[r2SCAN meta-GGA] c-BN, hydrogen–vacancy defect pair (H_i–V_B), charge -1, C1 but nearly C3v symmetry, atom: the defect's H, with 1 N as neighbours: single-atom (Einstein) wavenumber (stiffest axis, with all other atoms held) = 2946 cm-1, single-atom (Einstein) wavenumber (middle axis, with all other atoms held) = 1275 cm-1, single-atom (Einstein) wavenumber (softest axis, with all other atoms held) = 1016 cm-1
[r2SCAN meta-GGA] Ge, lithium–silicon defect pair (Li_i–Si_Ge), at the measured lattice, charge +1, C2v symmetry, atom: the defect's Li, with 9 Ge and 1 Si as neighbours: single-atom (Einstein) wavenumber (stiffest axis, with all other atoms held) = 358 cm-1, single-atom (Einstein) wavenumber (middle axis, with all other atoms held) = 350 cm-1, single-atom (Einstein) wavenumber (softest axis, with all other atoms held) = 349 cm-1
[PBEsol at r²SCAN's lattice] Si, tellurium–sulfur defect pair (Te_Si–S_Si), charge +1, nearly C3v symmetry, atom: the defect's S, with 3 Si as neighbours: single-atom (Einstein) wavenumber (stiffest axis, with all other atoms held, 64-site cell, one k-point) = 290 cm-1
[r2SCAN meta-GGA] C-type Y2O3, nitrogen–calcium defect pair (N_O–Ca_Y), charge +2, C1 symmetry, atom: the defect's N, with 1 O, 1 Ca and 2 Y as neighbours: single-atom (Einstein) wavenumber (stiffest axis, with all other atoms held) = 1038 cm-1, single-atom (Einstein) wavenumber (middle axis, with all other atoms held) = 313 cm-1, single-atom (Einstein) wavenumber (softest axis, with all other atoms held) = 195 cm-1
[r2SCAN meta-GGA] monoclinic Ga2O3, carbon–carbon defect pair (C_O–C_O), charge +1, at a 3-fold site of O, Ci symmetry, atom: the other of the defect's two C, with 1 C and 2 Ga as neighbours: single-atom (Einstein) wavenumber (stiffest axis, with all other atoms held) = 1184 cm-1, single-atom (Einstein) wavenumber (middle axis, with all other atoms held) = 597 cm-1, single-atom (Einstein) wavenumber (softest axis, with all other atoms held) = 404 cm-1
[r2SCAN meta-GGA] monoclinic ZrO2 (P21/c), silicon–silicon defect pair (Si_Zr–Si_Zr), charge 0, C1 symmetry, atom: the defect's Si with the shorter distance to its nearest O, with 4 O as neighbours: single-atom (Einstein) wavenumber (stiffest axis, with all other atoms held) = 687 cm-1, single-atom (Einstein) wavenumber (middle axis, with all other atoms held) = 628 cm-1, single-atom (Einstein) wavenumber (softest axis, with all other atoms held) = 535 cm-1
[r2SCAN meta-GGA] GaN, cadmium–boron defect pair (Cd_Ga–B_Ga), charge -1, C1 symmetry, atom: the defect's B, with 4 N as neighbours: single-atom (Einstein) wavenumber (stiffest axis, with all other atoms held) = 713 cm-1, single-atom (Einstein) wavenumber (middle axis, with all other atoms held) = 603 cm-1, single-atom (Einstein) wavenumber (softest axis, with all other atoms held) = 576 cm-1
[r2SCAN meta-GGA] 2H-MoS2 (P63/mmc), Ta on Mo's site next to interstitial H, 2H polytype, at the measured lattice, charge 0, C2v symmetry, atom: the defect's H, with 2 Mo and 1 Ta as neighbours: single-atom (Einstein) wavenumber (stiffest axis, with all other atoms held) = 1559 cm-1, single-atom (Einstein) wavenumber (middle axis, with all other atoms held) = 1527 cm-1, single-atom (Einstein) wavenumber (softest axis, with all other atoms held) = 706 cm-1
[r2SCAN meta-GGA] cubic In2O3, zinc–nitrogen defect pair (Zn_In–N_O), charge +3, C1 symmetry, atom: the defect's N, with 2 O and 1 Zn as neighbours: single-atom (Einstein) wavenumber (stiffest axis, with all other atoms held) = 901 cm-1, single-atom (Einstein) wavenumber (middle axis, with all other atoms held) = 761 cm-1, single-atom (Einstein) wavenumber (softest axis, with all other atoms held) = 315 cm-1
[r2SCAN meta-GGA] 3C-SiC, hydrogen–boron defect pair (H_i–B_C), 3C polytype, charge 0, C2v symmetry, atom: the defect's H, with 1 B and 2 Si as neighbours: single-atom (Einstein) wavenumber (stiffest axis, with all other atoms held) = 2487 cm-1, single-atom (Einstein) wavenumber (middle axis, with all other atoms held) = 1522 cm-1, single-atom (Einstein) wavenumber (softest axis, with all other atoms held) = 326 cm-1
[r2SCAN meta-GGA] rhombohedral LaAlO3 (R-3c), hydrogen–hydrogen defect pair (H_i–H_i), charge +2, Ci symmetry, atom: the other of the defect's two H, with 1 O and 2 La as neighbours: single-atom (Einstein) wavenumber (stiffest axis, with all other atoms held) = 3318 cm-1, single-atom (Einstein) wavenumber (middle axis, with all other atoms held) = 1132 cm-1, single-atom (Einstein) wavenumber (softest axis, with all other atoms held) = 704 cm-1